We ran DFT (r2SCAN) on KSrMg4 (space group F-43m) (remark: doubtful) and found that its near-Fermi-level density of states (DOS, window half-width ≈ 0.2 eV) is 0.719 states/eV per atom. We ran r2SCAN-L on CaZn2AlSi (space group Imm2) and found that its near-Fermi-level density of states (DOS, window half-width ≈ 0.2 eV) is 0.201 states/eV per atom. When SnAgIn (space group P4/nmm) is calculated with WC, the near-Fermi-level density of states (DOS, window half-width ≈ 0.2 eV) is 0.354 states/eV per atom. We ran DFT-PBEsol on Ba2CaAl (space group P4mm) (on the lattice of Sr2CaAl) and found that its near-Fermi-level density of states (DOS, window half-width ≈ 0.2 eV) is 1.201 states/eV per atom, its mean Fermi velocity ⟨vF⟩ is 2.749 10⁵ m/s, its direction-averaged Drude plasma frequency is 3.001 eV, its basal-plane Drude plasma energy ħω_p is 3.426 eV, its ħω_p,c is 1.883 eV and its direction-averaged ρλ is 19.51 10⁻¹⁶ Ω m². When MgYSn2 (space group P4/mmm) is calculated with DFT (r2SCAN), the near-Fermi-level density of states (DOS, window half-width ≈ 0.2 eV) is 0.435 states/eV per atom and the mean Fermi velocity ⟨vF⟩ is 7.468 10⁵ m/s. We ran DFT-PBEsol on BaCu3O4 (space group Cmmm) (+4.5% uniaxial strain along [001]) and found that its near-Fermi-level density of states (DOS, window half-width ≈ 0.2 eV) is 0.330 states/eV per atom, its spin polarisation near the Fermi level is 1.69 % and its largest on-site spin moment is 0.181 μB. When CaAgGe (space group P63/mmc) is calculated with GAM (remark: doubtful: it relaxed to a cell whose proportions differ from the given one's by over 8%), the near-Fermi-level density of states (DOS, window half-width ≈ 0.2 eV) is 0.402 states/eV per atom. When AgAl (space group Cmcm) is calculated with r2SCAN+D3(BJ)-ATM, the near-Fermi-level density of states (DOS, window half-width ≈ 0.2 eV) is 0.231 states/eV per atom. When NbTiVSi6 (space group Fmm2) is calculated with N12, the near-Fermi-level density of states (DOS, window half-width ≈ 0.2 eV) is 0.484 states/eV per atom. When HfSeTe (space group C2/m) is calculated with r2SCAN+rVV10+SOC, the near-Fermi-level density of states (DOS, window half-width ≈ 0.2 eV) is 0.083 states/eV per atom. When PdPt5Ag2 (space group Immm) (+1.6% strain along the [001] axis, no transverse cell relaxation) is calculated with HISS, the near-Fermi-level density of states (DOS, window half-width ≈ 0.2 eV) is 0.595 states/eV per atom, the strain-induced change in total energy is 3.104 meV per atom and the uniaxial stress (tension positive) is 4.041 GPa. We ran PBEsol+SOC on Mg2Pd3Ga (space group P-3m1) and found that its near-Fermi-level density of states (DOS, window half-width ≈ 0.2 eV) is 0.395 states/eV per atom.